First-principles data

With LAK on r2SCAN geometries, we obtain for an O atom (neighbours Ga at 1.80 Å (which has 3 O), Zn at 1.97 Å (4 O), Zn at 2.00 Å (4 O); 2.63 Å from the defect) at an O vacancy (charge +1; the missing O was bonded to 2 Ga and 1 Zn; nearest metals Ga at 1.8 Å, Ga at 1.8 Å, Zn at 2.2 Å, Ga at 3.2 Å and In at 3.4 Å) in low-density a-InGaZnO4 model with ρ = 5.24 g·cm⁻³ (remark: not checked against measurements; a learned potential made the glass; this form is never the stable one in HSE06) an isotropic ¹⁷O hyperfine coupling of -49.4 MHz, a principal ¹⁷O hyperfine value (smallest in size) of -37.9 MHz, a principal ¹⁷O hyperfine value (middle in size) of -38.3 MHz and a principal ¹⁷O hyperfine value (largest in size) of -71.9 MHz.